DFT results

formula & system & functional & remark & core-level Zn 2p3/2 binding energy (from the vacuum level of the adsorbate-free surface, calibrated to one measured line) [eV] \\
\hline
hydroxyl-terminated wurtzite ZnO(0001) with bridging OH at a surface density of 5.6 nm⁻² & surface Zn atom (bonded to 3 O, and to O of the adsorbate; 1.5 Å below the adsorbate-free surface's top heavy atom) beside the adsorbed product of the step O-Sn(iPr)(NMe2)2* + H2O → O-Sn(iPr)(NMe2)(OH)* + HNMe2 (earlier: Sn(iPr)(NMe2)3 binds at O-H and loses NMe2 as HNMe2), coverage 0.92 per nm² & HSE06 ΔSCF on r²SCAN+rVV10 geometries & its lab check passed, but had no case like this; the slab has an unscreened polarization field; the slab's own field lowers the top's lines by roughly 0.2 eV against the substrate's; its calibration, in a metal, may not carry over; the product may have lower forms & 1024.00 \\